| Crystal | Method | Remark | Segregation energy of the defect from the CoSi2 lattice interior (negative = trapped at the boundary) [eV] |
|---|---|---|---|
| diffusion of the interstitial B along the Σ11 (113)[1-10] symmetric tilt grain boundary in fluorite CoSi2 | RPBE | not checked against measurements; the defect's lowest form includes an antisite, and might come apart; some host atoms leave their sites in the lowest form | -0.15 |